DFT results

Calculations on CrMoIr<sub>8</sub> (space group P4/m) with PBEsol yield an electronic density of states near the Fermi level (within about 0.2 eV) of 0.911 states/eV per atom, a spin polarisation near the Fermi level of 6.72 %, a Voigt–Reuss–Hill shear modulus of 210.6 GPa, a Hill-averaged Young's modulus of 522.9 GPa, an elastic tensor component C<sub>11</sub> of 623.4 GPa and an elastic tensor component C<sub>12</sub> of 196.5 GPa.

Calculations on RhCuAl<sub>6</sub> (space group Fm-3m) with HSE03 (remark: doubtful) yield an electronic density of states near the Fermi level (within about 0.2 eV) of 0.411 states/eV per atom.

Calculations on MnGa (space group Cmcm) (+2.4% shear, axes [100] and [010]) with r2SCAN yield an electronic density of states near the Fermi level (within about 0.2 eV) of 0.539 states/eV per atom, an average band velocity magnitude at E<sub>F</sub> of 5.177 10⁵ m/s, a spin polarisation near the Fermi level of -47.05 %, a maximum local spin moment of 3.565 μB, a strain energy per atom of 0.925 meV per atom and a τ<sub>shear</sub> of 0.832 GPa.

With r2SCAN, we obtain for D022 niobium trialuminide (space group I4/mmm) an electronic density of states near the Fermi level (within about 0.2 eV) of 0.147 states/eV per atom and an average band velocity magnitude at E<sub>F</sub> of 2.995 10⁵ m/s.

With r2SCAN, we obtain for LaTiN<sub>2</sub> (space group P4/mmm) (constrained to the LaMoN<sub>2</sub> lattice) an electronic density of states near the Fermi level (within about 0.2 eV) of 0.369 states/eV per atom, an average band velocity magnitude at E<sub>F</sub> of 3.338 10⁵ m/s, an orientationally averaged unscreened plasma frequency of 3.105 eV, a bare in-plane plasma frequency ω<sub>p</sub>,ab of 2.122 eV, a c-axis unscreened plasma energy of 4.463 eV and a directionally averaged resistivity–mean free path product of 22.15 10⁻¹⁶ Ω m².

With r²SCAN+SOC, we obtain for Ta2NbW5 (space group Pmm2) an electronic density of states near the Fermi level (within about 0.2 eV) of 0.777 states/eV per atom.

Calculations on CdCuOS (space group P4/nmm) (+1.5% biaxial strain in the (100) plane, other dimensions held) with r²SCAN+SOC yield an electronic density of states near the Fermi level (within about 0.2 eV) of 0.237 states/eV per atom, a strain energy per atom of 3.052 meV per atom and a mean in-plane stress (negative in compression) of 2.007 GPa.

Calculations on SrCoZn<sub>6</sub> (space group P4/mmm) with vdW-DF2 yield an electronic density of states near the Fermi level (within about 0.2 eV) of 0.793 states/eV per atom, a spin polarisation near the Fermi level of -24.30 % and a maximum local spin moment of 0.758 μB.

Calculations on GeSiC (space group Cm) with HISS+SOC yield an electronic density of states near the Fermi level (within about 0.2 eV) of 0.026 states/eV per atom.

With PBEsol, we obtain for TaWN2 (space group Pmc21) (on the lattice of TaNbN2) an electronic density of states near the Fermi level (within about 0.2 eV) of 0.669 states/eV per atom.

Calculations on IrRh<sub>2</sub>Ga<sub>3</sub> (space group P4/mmm) with MS1 yield an electronic density of states near the Fermi level (within about 0.2 eV) of 0.349 states/eV per atom.

With LDA, we obtain for MgAg5 (space group F-43m) an electronic density of states near the Fermi level (within about 0.2 eV) of 0.360 states/eV per atom.

With WC, we obtain for Mg<sub>2</sub>PtAg (space group Fm-3m) an electronic density of states near the Fermi level (within about 0.2 eV) of 0.317 states/eV per atom and an average band velocity magnitude at E<sub>F</sub> of 10.40 10⁵ m/s.

With MVS, we obtain for Ca2Mg2Au4AlGa (space group C222) (-4.5% biaxial strain in the (010) plane) (remark: doubtful) an electronic density of states near the Fermi level (within about 0.2 eV) of 0.399 states/eV per atom.

Calculations on Ti<sub>2</sub>HfBi (space group P4/mmm) (constrained to the Ti<sub>2</sub>TaBi lattice) with HSE06 yield an electronic density of states near the Fermi level (within about 0.2 eV) of 0.652 states/eV per atom and an average band velocity magnitude at E<sub>F</sub> of 3.418 10⁵ m/s.

With rVV10, we obtain for ordered ZrS<sub>1.5</sub>Te<sub>0.5</sub> (space group P3m1) an electronic density of states near the Fermi level (within about 0.2 eV) of 0.268 states/eV per atom, a Voigt–Reuss–Hill shear modulus of 20.72 GPa, a Hill-averaged Young's modulus of 51.97 GPa, an elastic tensor component C<sub>11</sub> of 104.5 GPa, an elastic tensor component C<sub>12</sub> of 24.22 GPa and an elastic tensor component C<sub>13</sub> of 12.49 GPa.